| Compound | Space group | Case | Functional | Result | observed |
|---|---|---|---|---|---|
| BaCa6Mg6 | Immm, no. 71 | - | linear response in r2SCAN | λ 0.34 | - |
| AgCd2InS4 | Cm, no. 8 | - | hybrid DFT (HSE06) | net spin moment 0.00 μB/atom | - |
| Ge3AsP2 | C2/m, no. 12 | - | hybrid DFT (HSE06) | calculated smallest direct gap 1.57 eV | - |
| double perovskite La2MgPtO6 | - | - | strained cells' stresses (r2SCAN) | longitudinal elastic modulus (AMSET input) 253 GPa | - |
| LiGaPo2 | I-42d, no. 122 | - | r2SCAN+rVV10 | V/N 32.4 Å^3/atom | - |
| Ti4InAlN2 | P-3m1, no. 164 | - | DFT (r2SCAN) | phonon mean-free-path at a normalised accumulated thermal conductivity of 0.5 at 300 K (Peierls–Boltzmann equation, r²SCAN) 34.6 nm; four-phonon scattering fraction for heat-carrying modes at 300 K from the Boltzmann transport equation with r2SCAN 6.3 % | - |
| Hf2ZrN | Immm, no. 71 | - | DFT (r2SCAN) | calculated electronic band gap 0.00 eV | - |
| BiGa2Se4 | P4/nnc, no. 126 | - | r2SCAN+rVV10 | V/N 26.9 Å^3/atom | - |
| (001)-oriented Y4MgAg3 surface | Pmmm, no. 47 | - | DFT (r2SCAN) | surface energy γ 1.05 J/m2 | - |
| cubic ZrO2 | Fm-3m | (211) surface | r2SCAN+rVV10 | surface energy γ 1.67 J/m2 | ZrO2 (amorphous): mean surface energy 0.5 J/m² (surface in air, drop solution calorimetry) |
| CsCuMgS2 | I-4m2, no. 119 | - | DFT (r2SCAN) | formation energy from the elements -1.22 eV atom⁻¹ | - |
| GeSiSe3 | C2/m, no. 12 | - | r2SCAN+rVV10 | shear modulus of elasticity 16 GPa; Young's modulus 40 GPa | - |